Calculated properties

rev-vdW-DF2 predicts that the band of the O-H stretch of weakly hydrogen-bonded OH bonded to Si (the higher in wavenumber of 2 such; one mode per cell) at the reacting site after the step O-H* + MoCl5 → O-MoCl4* + HCl on α-cristobalite SiO2(101) with 4.9 single silanols per nm² (1.6 nm² cell) (remark: not checked against measurements; the product may have lower forms) has an IR band intensity per simulation cell (electric field along the surface normal) of 5.0 km/mol.